Computed values

With r2SCAN, we obtain for orthorhombic WAlBiO6 [Pna21, #33] an electronic permittivity by r2SCAN of 5.44.
As measured, La2S3 (Pnma) has a density of 4.93 g/cm³ (type A). As measured, La2S3 (phase not stated) has a cohesive energy of 6.04 eV per atom (heats of formation). Calculations on alpha-lanthanum(III) sulfide with r2SCAN+rVV10 yield a density of 4.96 g/cm³, an energy above competing phases of 6 meV/atom and a cohesive energy of 6.07 eV/atom.
With r2SCAN, we obtain for cubic Zr26N27 [Fm-3m, #225] a net magnetic moment of 0.0 μB/atom.
Calculations on MnCo [Pm-3m] with r2SCAN yield a largest atomic moment of 3.02 μB, a magnetisation of 2.05 T, a size of the spin polarisation at Fermi level of 85 % and a lead of parallel spins over the best other order of 48 meV per magnetic atom.